At the optB88-vdW//rev-vdW-DF2 level, the reaction Mo((CH3)3CN)2(NH)* → Mo((CH3)3CNH)((CH3)3CN)N* on Mo/N-terminated β-Mo2N(001) (remark: the same calculation in rev-vdW-DF2 missed its lab check) shows an Ea from the adsorbed reactant of 1.67 eV.

At the DFT-HSE06 level, the In(P) defect in zinc-blende InP [F-43m, no. 216] (M_tot = 2 μ_B at q = 0, M_tot = 1 μ_B at q = -1) (remark: from an extrapolated curve; such barriers missed their lab check, and real ones can be far lower) shows a classical barrier to electron trapping by the defect in charge state 0, from configuration-coordinate curves of 0.01 eV and a classical barrier for hole capture at charge state -1 (configuration-coordinate diagram) of 0.68 eV.

According to rev-vdW-DF2//r2SCAN+rVV10, the reaction Cu(acac)2 → Cu(acac)* + acac* (dissociative adsorption) on bare Co(0001) (0.84 nm² cell) (remark: r2SCAN+rVV10 missed its lab check on barriers; a barrierless path may exist; a higher saddle may lie on the way; crowded by its periodic images; the saddle covers only a later part of the step) has an Ea (relative to the adsorbed state) of -0.12 eV, an ETS relative to separated reactants of -2.25 eV and an overall activation energy, largest rise from any state to a later one of 0.00 eV.

At the DFT-r2SCAN level, the recoil ejection of Al from the surface of α-Al2O3(0001) fluorinated with 5.1 nm⁻² terminal F and 5.1 nm⁻² bridging F (outward kick perpendicular to the surface on the Al atom (5 Al-O plus 1 Al-F surface bonds, 3.24 Å below the top atom), 1.37 nm² supercell at 0 K) shows an average Al-O bond length to the surface before the kick of 1.87 Å, a length of the Al-F bond anchoring it to the surface prior to recoil of 1.90 Å, a net Bader charge of the kicked aluminum atom prior to recoil of 2.51 e, an average Bader charge on the bonded F neighbours prior to recoil of -0.92 e and an average Bader charge on the bonded O neighbours prior to recoil of -1.66 e.

At the PBE0-D3(BJ)/SMD//B3LYP-D4 level, the wet-chemical oxidation of the Ge-Si bond in SiGe (GeH2(SiH3)-SiH3 cluster) by aqueous H2O2 containing H3O⁺ (3 extra waters included explicitly, relative to the preassociated etchant at 1 M, single-step oxidation path) (remark: this method missed its lab check) shows a Gibbs energy of the transition state relative to the separated reactants (Ge-O forms, Si-O forms, Ge-Si breaks, O-O breaks and 2 H transfers, 25 °C) of 121.0 kJ mol⁻¹.

At the DFT-r2SCAN level, a free-standing [2-1-10] NW (diameter 0.49 nm) of Al3Pt2 [P-3m1, no. 164] (5 atoms per unit cell, composition Al3Pt2) (remark: partly reconstructed from the ideal cut) shows a g(EF), electronic density of states per atom at the Fermi level of 0.323 states/(eV atom).

At the LAK on r2SCAN geometries level, an O atom (bonded to 1 In, 1 Ga and 1 Zn; 3.67 Å from the defect) at an O vacancy (charge +2; the missing O was bonded to 1 In and 2 Ga; nearest metals In at 1.9 Å, Ga at 2.5 Å, Ga at 2.6 Å, Ga at 3.0 Å and Ga at 3.3 Å) in a-InGaZnO (In:Ga:Zn = 2:3:1) (remark: such values missed their lab check; a learned potential made the glass) shows a C_Q(¹⁷O) of 4.57 MHz.

At the DFT-r2SCAN level, Cl at the coincidence interface of Cu(111) with N-terminated wurtzite AlN(000-1) (most stable site, one solute atom per 0.72 nm², matched at 13:9 surface cells, rotated by 13.9°, AlN strained by -2.2% and -2.2%) (remark: an idealized interface, with no sites tried inside the AlN) shows a closest Cl-Cu separation at the solute atom of 2.28 Å, a closest Cl-N separation at the solute atom of 2.98 Å and a Voronoi cell volume of the Cl solute of 15.1 Å³.

According to r2SCAN+rVV10, a gain peak (mostly the umbrella of CH3 bonded to Ga) in the infrared difference spectrum (after less before, reacting groups only, field normal to the surface, 20 cm-1 line width) of the step Ga(CH3)3(g) → Ga(CH3)2* + CH3* (at two bonded surface atoms (bare Si and bare Si)) on otherwise H-covered Si(110) (1.3 nm² cell) (remark: the product may have lower forms) has a harmonic vibrational frequency of 1200 cm⁻¹.

At the RPBE//rev-vdW-DF2 level, the reaction CoH(PF3)4(g) + Si2H6(g) → CoSi2(s) + 4 PF3(g) + 7/2 H2(g) (remark: this method missed its lab check, putting depositions too far uphill) shows a reaction energy (electronic) of 0.06 eV, a Gibbs free energy change at 200 °C for gaseous reactants and products each at 1 bar of -3.84 eV, a Gibbs free energy change at 300 °C for gaseous reactants and products each at 1 bar of -4.56 eV and a Gibbs free energy change at 400 °C for gaseous reactants and products each at 1 bar of -5.29 eV.

According to DFT-r2SCAN, interstitial H in amorphous In-W-Zn oxide (In:W:Zn = 3:1:2) (155-atom sample no. 2) (remark: a learned potential made the glass; not checked against measurements) has a site-averaged energy over all O sites above the lowest-energy form found, q = +1 of 0.62 eV and a standard deviation of the O-site energies, all sites, +1 charge state of 0.35 eV.

According to DFT-r2SCAN, an O atom (bonded to 4 In; 2.47 Å from the defect) at an O vacancy (charge +2; the missing O was bonded to 3 In and 1 Ga; nearest metals In at 2.1 Å, Ga at 2.2 Å, In at 2.3 Å, In at 2.6 Å and Ga at 3.4 Å) in indium gallium oxide (amorphous, 1 In per 1 Ga) (remark: such values missed their lab check; a learned potential made the glass) has a C_Q(¹⁷O) of 3.33 MHz and a ηQ of 0.29.